DFT results

According to HSE, Au substituting for Cu in Pt2CuAl (P4/mmm) (1 in 8) has a density of states within about 0.4 eV of the Fermi level of 0.168 states/eV per atom.
At the HSE12s level, a thin (001)-oriented layer of HgCdTe$_2$ (about 12 Å thick (on the ordered crystal's own axes)) shows an electron affinity of 3.6 eV.
According to HSE, the (100) surface of Ru3Co3Ni2Al4 (P2/m) (12.1 Å film) has a calculated band gap of 0.0 eV.
According to GGA-PBEsol, the (100) surface plane of Sc$_5$NO$_5$ (C2/m, no. 12) (4.7 Å film) has a surface energy of 2.7 J/m2.
At the r²SCAN level, a neutral germanium antisite on the silicon site ($\mathrm{Ge_{Si}}$) in Sn$_3$SiGe$_4$ (Amm2, no. 38) (32-atom cell) shows a mean outward shift of the defect site's first shell of neighbours of 0.039 Å and a largest shift of a host atom of 0.042 Å.
At the r²SCAN+D3(BJ)-ATM+SOC level, BiCuSr (P6$_3$/mmc, no. 194) shows a volume of 27 Å³/atom.
At the HSE level, Ge substituting for As in BaCu6As2 (P4/mmm) (1 in 8) shows a substitution energy of 1.1 eV.
At the PET-OMat-S (machine-learned potential) level, a gallium dopant on a cadmium site ($\mathrm{Ga_{Cd}}$) in hexagonal CdTe (1 in 18) shows a substitution energy of 0.6 eV.
At the HLE16 level, a rhodium dopant on a silicon site ($\mathrm{Rh_{Si}}$) in ilmenite-type ZnSiO$_3$ (R$\bar{3}$, no. 148) (1 in 8) shows a net spin moment of the cell of 1 μB and a largest spin moment on one atom of 0.604 μB.
At the r²SCAN level, a neutral cobalt antisite on the aluminum site ($\mathrm{Co_{Al}}$) (site 1 of 3) in Al$_5$Co$_6$Ti (Cmmm, no. 65) (36-atom cell, from the pure elements) shows a defect formation energy of 0.8 eV.
At the HSE level, Al$_2$PdLa$_2$ (C2/m, no. 12) shows a density of states within about 0.2 eV of the Fermi level of 0.615 states/eV per atom.
According to GGA-PBEsol, a neutral hydrogen vacancy ($\mathrm{V_{H}}$) (5-fold site) in MgFr$_2$H$_4$ (I4/mmm, no. 139) (63-atom cell) has a net spin moment of the cell of 1 μB and a largest spin moment on one atom of 0.026 μB.
According to r²SCAN+rVV10, the (111) surface plane of ThCs$_2$Cl$_6$ (Fm$\bar{3}$m, no. 225) (18.5 Å film) has a surface energy of 0.1 J/m2.
At the r²SCAN level, a (110) film of Ir4Zn5 (about 11 Å thick ({100} on the underlying cubic axes)) shows a work function of 5.1 eV.
At the r²SCAN+SOC level, a neutral selenium vacancy ($\mathrm{V_{Se}}$) in a sheet of MoWS$_3$Se (36-atom cell) (remark: doubtful) shows an electron affinity of 4.8 eV.
At the HSE level, a tin dopant on an indium site ($\mathrm{Sn_{In}}$) (site 1 of 6) in AlIn$_6$P$_6$As (R3m, no. 160) (1 in 18) (remark: doubtful) shows a substitution energy of 1.6 eV.
According to DFT-LDA, a neutral H interstitial in ScGaO3 (P63/mmc) (30-atom cell) has a calculated widest gap near the Fermi level of 2.084 eV and a calculated gap between filled and empty levels of 0.000 eV.
According to MS1, a sheet of CaSb2F12 (P-1) (2 layers) has an ionization energy of 11.1 eV.
At the HSE level, a germanium dopant on an indium site ($\mathrm{Ge_{In}}$) in AlInLi$_2$Se$_4$ (I$\bar{4}$2m, no. 121) (1 in 4) shows a calculated widest gap near the Fermi level of 0.898 eV and a calculated gap between filled and empty levels of 0.000 eV.
According to HSE06+D3, a two-dimensional (2D) nanosheet of CaOCl (C2/m, no. 12) (3 layers) has a calculated smallest direct gap of 5.441 eV and a hole mass (harmonic mean over directions) of 1.644 m_e.
At the r²SCAN level, a silicon dopant on a phosphorus site ($\mathrm{Si_{P}}$) in HgNaPO$_4$ (Cmcm, no. 63) (1 in 4) shows a lattice constant a of 5.883 Å, a lattice constant b of 9.404 Å, a lattice constant c of 6.483 Å, a mean distance from the doped site to its 4 nearest neighbours of 1.627 Å and a change in volume per atom of 0.824 %.
At the HSE level, a sheet of Sn2TeSe6 shows a calculated widest gap near the Fermi level of 1.058 eV and a calculated gap between filled and empty levels of 1.058 eV.
According to optPBE-vdW, a bismuth dopant on an indium site ($\mathrm{Bi_{In}}$) in 2H-InAs (1 in 18) (remark: doubtful: it includes the strain energy of another functional's geometry) has a substitution energy of 1.1 eV.
At the r²SCAN level, a tin dopant on an arsenic site ($\mathrm{Sn_{As}}$) in Sc$_4$SiAsS$_2$ (P2/m, no. 10) (1 in 4) shows a lattice constant a of 6.574 Å, a lattice constant b of 3.792 Å, a lattice constant c of 6.634 Å, a mean distance from the doped site to its 6 nearest neighbours of 2.791 Å and a change in volume per atom of 1.515 %.